Computed values

Compound & Symmetry & Case & Theory & Remark & Formation energy [eV] \\
\hline
AuGe$_5$Y$_8$ & I$\bar{4}$, no. 82 & neutral Au$_\text{Ge}$ defect (site 1 of 2), 28-atom cell, chemical potentials of the pure elements & HSE & doubtful: it includes the strain energy of another functional's geometry & 1.20 \\